Computed values

Crystal; Space group; Case; Functional; Result
PtSe; P42/mmc, #131; -; r2SCAN meta-GGA; "κL (avg., isotopically pure, 300 K, r2SCAN-BTE) 39.28 W/(m K); r2SCAN BTE 4ph share of heat-carrying phonon scattering at T = 300 K 9 %; lattice thermal conductivity enhancement on isotopic purification at 300 K (r2SCAN) 2.6 %"
Sb2O5; C2/c; -; r2SCAN meta-GGA; "κL (avg., isotopically pure, 300 K, r2SCAN-BTE) 16.87 W/(m K); r2SCAN BTE 4ph share of heat-carrying phonon scattering at T = 300 K 3 %"
colquiriite-type LiCaGaF6; -; -; r2SCAN meta-GGA; "κL (avg., isotopically pure, 300 K, r2SCAN-BTE) 3.98 W/(m K); r2SCAN BTE 4ph share of heat-carrying phonon scattering at T = 300 K 7 %"
cubic RuTe2; -; -; r2SCAN meta-GGA; "κL (avg., isotopically pure, 300 K, r2SCAN-BTE) 19.41 W/(m K); r2SCAN BTE 4ph share of heat-carrying phonon scattering at T = 300 K 5 %"
ThTa2O7; C2/m, #12; -; r2SCAN meta-GGA; "κL (avg., isotopically pure, 300 K, r2SCAN-BTE) 2.92 W/(m K); r2SCAN BTE 4ph share of heat-carrying phonon scattering at T = 300 K 14 %"
SrPdF4; I4/mcm, #140; -; r2SCAN meta-GGA; "κL (avg., isotopically pure, 300 K, r2SCAN-BTE) 5.39 W/(m K); r2SCAN BTE 4ph share of heat-carrying phonon scattering at T = 300 K 10 %"
ordered NaTa0.5Nb0.5S2; Pmma, #51; -; r2SCAN meta-GGA; "κL (avg., isotopically pure, 300 K, r2SCAN-BTE) 12.76 W/(m K); r2SCAN BTE 4ph share of heat-carrying phonon scattering at T = 300 K 7 %"
UO2Cl2; Pnma, #62; -; r2SCAN meta-GGA; "κL (avg., isotopically pure, 300 K, r2SCAN-BTE) 1.49 W/(m K); r2SCAN BTE 4ph share of heat-carrying phonon scattering at T = 300 K 24 %"
La2ReO5; I4/m; -; r2SCAN meta-GGA; "κL (avg., isotopically pure, 300 K, r2SCAN-BTE) 6.12 W/(m K); r2SCAN BTE 4ph share of heat-carrying phonon scattering at T = 300 K 4 %"
OsSb2; Pnnm; -; r2SCAN meta-GGA; "κL (avg., isotopically pure, 300 K, r2SCAN-BTE) 26.39 W/(m K); r2SCAN BTE 4ph share of heat-carrying phonon scattering at T = 300 K 6 %"
Li2B2S5; Cmcm; -; r2SCAN meta-GGA; "κL (avg., isotopically pure, 300 K, r2SCAN-BTE) 2.30 W/(m K); r2SCAN BTE 4ph share of heat-carrying phonon scattering at T = 300 K 13 %"
ZnMoN2; P63mc, #186; temperature: 300; r2SCAN meta-GGA; "κL (avg., isotopically pure, 300 K, r2SCAN-BTE) 19.94 W/(m K); r2SCAN BTE 4ph share of heat-carrying phonon scattering at T = 300 K 7 %; thermal-conductivity-weighted median phonon mean free path at 300 K from r2SCAN BTE calculations 23.4 nm"
Sc6WO12; R-3, #148; -; r2SCAN meta-GGA; "κL (avg., isotopically pure, 300 K, r2SCAN-BTE) 6.00 W/(m K); r2SCAN BTE 4ph share of heat-carrying phonon scattering at T = 300 K 7 %"